First-principles data

crystal	system	functional	remark	result
amorphous MgSiO3	one Ne atom, at one cell's bottleneck, in a ring of 3 Mg, 3 Si and 6 O atoms, centred 1.63 Å from the nearest atom of the undisturbed glass, closest contact Ne to O 2.33 Å	r2SCAN on r2SCAN+rVV10 geometries	not checked against measurements; a learned potential made the glass; bonds of the glass change	energy barrier for permeation from the gas phase to the highest saddle point on the most favourable path through the glass 1.75 eV; diffusion barrier (highest point on the lowest-barrier path through the glass, relative to the lowest-energy site) 1.54 eV
amorphous TiSi2O6	one Xe atom, at one cell's bottleneck, in a ring of 2 Ti, 5 Si and 7 O atoms, centred 1.53 Å from the nearest atom of the undisturbed glass, closest contact Xe to Ti 2.74 Å	r2SCAN+rVV10	not checked against measurements; a learned potential made the glass; bonds of the glass change	energy barrier for permeation from the gas phase to the highest saddle point on the most favourable path through the glass 2.59 eV; diffusion barrier (highest point on the lowest-barrier path through the glass, relative to the lowest-energy site) 2.93 eV; ZPVE contribution to the permeation energy barrier 0.02 eV
vitreous La2Si2O7	one triplet O2 molecule	PBE0-D3(BJ) on r2SCAN+rVV10 geometries	not checked against measurements; a learned potential made the glass; the search can miss sites where the gas takes an electron or reacts; in some cells one of the path's saddles is unconfirmed, so the barrier may be too low, or a lower path may be missing, or the barrier is only a lower bound for its path	median E_a for permeation (highest transition state on the easiest route through the glass vs. the free gas, n = 5 cells) 2.17 eV; median diffusion barrier over 5 cells (highest point on the lowest-barrier path through the glass, relative to the lowest-energy site) 1.80 eV
amorphous MgAl2O4	one He atom, at one cell's bottleneck, in a ring of 3 Al, 1 Mg and 4 O atoms, centred 1.68 Å from the nearest atom of the undisturbed glass, closest contact He to Al 1.93 Å	rev-vdW-DF2 on r2SCAN+rVV10 geometries	not checked against measurements; a learned potential made the glass	energy barrier for permeation from the gas phase to the highest saddle point on the most favourable path through the glass 1.65 eV; diffusion barrier (highest point on the lowest-barrier path through the glass, relative to the lowest-energy site) 1.33 eV
a-Si:H with 10 at.% H (H12Si108 model)	one H2 molecule, at one cell's bottleneck, in a ring of 13 Si atoms, centred 1.4 Å from the nearest atom of the undisturbed glass, closest contact H to H 1.62 Å	PBE0-D3(BJ) on r2SCAN+rVV10 geometries	not checked against measurements; a learned potential made the glass; for the intact gas, which may also react with the glass	energy barrier for permeation from the gas phase to the highest saddle point on the most favourable path through the glass 0.71 eV; diffusion barrier (highest point on the lowest-barrier path through the glass, relative to the lowest-energy site) 0.78 eV
Si40O70 model of amorphous SiOₓ with x = 1.75	one He atom, at one cell's bottleneck, in a ring of 7 Si and 7 O atoms, centred 2.07 Å from the nearest atom of the undisturbed glass, closest contact He to O 2.28 Å	r2SCAN on r2SCAN+rVV10 geometries	not checked against measurements; the glass is a bond-switching model	energy barrier for permeation from the gas phase to the highest saddle point on the most favourable path through the glass 0.42 eV
vitreous Na2Si2O5	one He atom, at one cell's bottleneck, in a ring of 2 Na, 5 Si and 7 O atoms, centred 1.22 Å from the nearest atom of the undisturbed glass, closest contact He to O 2.36 Å	rev-vdW-DF2 on r2SCAN+rVV10 geometries	not checked against measurements; a learned potential made the glass; bonds of the glass change	energy barrier for permeation from the gas phase to the highest saddle point on the most favourable path through the glass 0.39 eV; diffusion barrier (highest point on the lowest-barrier path through the glass, relative to the lowest-energy site) 0.40 eV
vitreous GeS2	one H2O molecule	r2SCAN+rVV10	not checked against measurements; a learned potential made the glass; in some cells a lower path may be missing, or what the saddle joins is unconfirmed, or the barrier is only a lower bound for its path, or one of the path's saddles is unconfirmed, so the barrier may be too low, or the top is approximate, as no saddle converged	median E_a for permeation (highest transition state on the easiest route through the glass vs. the free gas, n = 5 cells) -0.09 eV; ZPVE-corrected permeation energy barrier (top of the easiest percolation path through the glass, free gas taken as zero, median over 5 cells) -0.02 eV; median diffusion barrier over 5 cells (highest point on the lowest-barrier path through the glass, relative to the lowest-energy site) 0.54 eV; E_top − E_site for diffusion, ZPE included (highest point of the easiest path through the glass above the lowest-energy site, 5-cell median) 0.52 eV